Computed values

a-SiO2 with an OH site density of 4.1 sites/nm², reaction [C5H13O2Si]* + Ru(tmm)(CO)3 → [C5H13O2Si]Ru(tmm)(CO)2* + CO (Ru(tmm)(CO)3 = tricarbonyl(trimethylenemethane)ruthenium) at a full inhibitor layer of trimethoxy(propyl)silane (bound by Si(nPr)(OMe)3 + H* → SiC5H13O2* + CH4O; 2.8 per nm²), 1.45 nm² slab cell, gas phase at 10 Pa
functional: transition-state theory on r²SCAN+rVV10
remark: not checked against measurements; one patch of a glass that a learned potential made; the separated products may be too high; the slab has a lower form; with estimated vibrations
E_a for desorption of the gaseous product (Arrhenius, 250 °C): 0.22 eV
base-10 logarithm of the Arrhenius A factor for release of the gaseous product from the surface, in s⁻¹, at 250 °C: 13.4
log10[k_des(product) (s⁻¹)] at 250 °C: 11.3